{"formula": "single Ta adatom on NH-covered TiN(111) (θ_NH = 1 ML, occupying the next N layer's sites)", "xc": "rev-vdW-DF2", "remark": "the same calculation in r2SCAN+rVV10 missed its lab check on barriers; the adatom is metastable, as it's lower once it enters or rearranges the surface; it may sink or react before it hops; it has partly or wholly broken a bond of the surface; an idealized termination", "ΔE_hop, second easiest direction [eV]": 1.738}